| Compound | Case | Theory | Remark | Result |
|---|---|---|---|---|
| bare (001) surface of the monoclinic polymorph of HfO2 | ordered monolayer of the thiol C12H23F3S (R-SH → RS* + H*, R = 12,12,12-trifluorododecyl, H* on a surface anion) | rev-vdW-DF2 | not checked against measurements; a small difference, which magnifies errors; at one density or more, includes a rearrangement of the surface | differential reaction energy per molecule from 2.53 to 3.79 molecules/nm² (negative = favorable) -2.3 eV |
| α-cristobalite SiO2(101) with 4.9 single silanols per nm² | band of the bend of CH bonded to two C and Hf (the 4th highest in wavenumber of 5 such; 6 modes per cell) at the reacting site after the step O-H* + Hf(MeCp)2Me(OMe) → O-Hf(MeCp)2(OMe)* + CH4, 1.6 nm² cell | rev-vdW-DF2 | not checked against measurements; the product may have lower forms | IIR per cell (E ⊥ surface) 34 km/mol |
| ligand-exchange intermediate for RhCl(CO)2(g) + Al(CH3)3(g) → Rh(CH3)(CO)2(g) + Al(CH3)2Cl(g) | singlet state, old and new bonds both present | ωB97X-D3(BJ) | - | Al-Cl bond distance (bond that forms during the reaction) 2.29 Å; Mayer bond order (MBO) of the Al–Cl bond created during the reaction 0.62 |
| SiH3F* dissociation to SiH3* + F* at the (111) surface of molybdenum | - | RPBE//rev-vdW-DF2 | not checked against measurements | surface reaction energy ΔE, each adsorbate in its own cell -1.50 eV |
| a free-standing (011) film of 8 cation layers cut from polar orthorhombic (Pca21) Hf0.5Zr0.5O2 | polar axis c, Hf and Zr in alternate planes, with 2 H2O taken up on each face and 1 × (H⁺ taken off on the positive face and H⁺ added on the negative face) per 37 Å² cell | r2SCAN+rVV10 | not checked against measurements; sensitive to the arrangement of H; the k-mesh can miss a band edge | depth of the bulk conduction band minimum below the vacuum level of the positive polar face 2.89 eV; E_vac − E_CBM(bulk) at the negative polar face 1.52 eV |
| gas-phase reaction Ir(hfac)(chd) + H2 → IrH(chd) + Hhfac | chd: 1,3-cyclohexadiene, hfac: hexafluoroacetylacetonato | ωB97M(2)//PBE0-D3(BJ) | not checked against measurements | ΔH_rxn at 298 K 192.1 kJ mol⁻¹ |
| amorphous hydrogenated silicon carbonitride (a-SiCN:H) containing 39 at.% hydrogen (Si36N22C28H54 model) | reaction Si-N + HBr → Si-Br + H-N of one molecule with one Si-N bond, at one 1.77 Å bond picked for a low transition state, with the attacked Si bonded to 1 H, 1 N and 2 C, and the leaving N to 1 H and 2 Si at angles of 114° and 121° to the bond | r2SCAN+rVV10 | barely checked against measurements; the glass is a bond-switching model; probably about 0.2 eV too low, to judge by coupled cluster on molecules; the highest of 2 saddles | ΔE‡ (relative to the separated gas molecule and glass) -0.12 eV; activation energy relative to the molecule's lowest-energy state next to the bond 0.31 eV |
| ZnO (zinc monoxide) | C_O, charge -1, spin 1/2, about C1 symmetry, nucleus: Zn with 1 C at 1.97 Å and 3 O at 2.00 to 2.04 Å, 1.97 Å from the atom with the most spin | DD-PBE0 on HSE06 geometries | - | ⁶⁷Zn quadrupolar coupling constant CQ -16.9 MHz; net unpaired spin inside the atomic Voronoi polyhedron 0.055 electrons |